Calculated properties

At the LAK on r2SCAN geometries level, α-Ga2O3 (R-3c) doped with Ta on 6.25% of the Ga sites (2.6×10²¹ cm⁻³) (periodic array of neutral dopants, at the undoped r2SCAN lattice, no spin-orbit coupling) (remark: not checked against measurements; dopant states pin the Fermi level, so the carrier count is an estimate) shows a band-center energy of the second-lowest Ta d level in the minority-spin conduction band, referenced to the VBM of 7.10 eV, a lowest energy of the second-lowest minority-spin Ta-d-like band in the conduction band above the valence band maximum of 6.82 eV, an upper edge of the second-lowest spin-minority Ta d level lying in the CB, above E_VBM of 7.52 eV, a filling of the second-lowest minority-channel Ta d resonance in the conduction band of 0.0 % and a fraction on Ta of the second-lowest minority-spin Ta d level in the conduction band of 54 %.